Calculated properties

CsCrSe2 (R-3m)
functional: PET-OMat-S (machine-learned potential)
bulk modulus: 40 GPa

SbCr2AlO6 (R3)
functional: MACE-MPA-0+D3(BJ) (machine-learned potential)
bulk modulus: 182 GPa

C26H26I2N2S3 (P-1)
functional: rVV10
bulk modulus: 15 GPa

CuBiTe (C2/c), on the lattice of AuBiTe
functional: r²SCAN
bulk modulus: 15 GPa

Rh8AgAu (P2/m)
functional: GGA-PBEsol
bulk modulus: 252 GPa

Ta2Al (I4/mmm)
functional: r²SCAN
bulk modulus: 174 GPa

CuCd2AlTe4 (I-42m)
functional: r²SCAN
bulk modulus: 47 GPa

Cu4Rh2NiAl7 (C2/m)
functional: GGA-PBEsol
bulk modulus: 160 GPa

Mg3Cd2BeSe6 (P3m1)
functional: GGA-PBEsol
bulk modulus: 52 GPa

Cd5S2Se2Te (P1)
functional: GGA-PBEsol
bulk modulus: 49 GPa

Ti6NO (R-3)
functional: SevenNet-l3i5 (machine-learned potential)
bulk modulus: 107 GPa

Co3Ni (I4/mmm)
functional: MEAM (force field)
bulk modulus: 206 GPa

VRuFeIn (F-43m)
functional: HSE12s
bulk modulus: 212 GPa

Cu5Co7 (P3m1)
functional: PET-OMat-S (machine-learned potential)
bulk modulus: 164 GPa

Ru2NiSn (P4/mmm)
functional: GGA-PBEsol
bulk modulus: 234 GPa

CsAg2CdF5 (Immm)
functional: PET-MAD-S 1.6 (machine-learned potential)
bulk modulus: 57 GPa

In4AlP4Sb (Imm2), on the lattice of In4AlAs4Sb
functional: SevenNet-l3i5 (machine-learned potential)
bulk modulus: 35 GPa

TiRu4NiAl2 (R-3m)
functional: SevenNet-l3i5 (machine-learned potential)
bulk modulus: 233 GPa

BaTl2Se2O8 (R-3m)
functional: GGA-PBEsol
bulk modulus: 37 GPa

TaMnPd6 (P4/mmm), at 10 GPa
functional: SevenNet-l3i5 (machine-learned potential)
bulk modulus: 208 GPa

Fe6CoGe (P4/mmm)
functional: PET-OMat-S (machine-learned potential)
bulk modulus: 143 GPa

Mg2SnTe4 (I-42m)
functional: PET-MAD-S 1.6+D3(BJ) (machine-learned potential)
bulk modulus: 23 GPa

AgCu2GaTe4 (I-42m)
functional: SevenNet-0 (machine-learned potential)
bulk modulus: 46 GPa

Co2TaAl (P4/mmm)
functional: GGA-PBEsol
bulk modulus: 218 GPa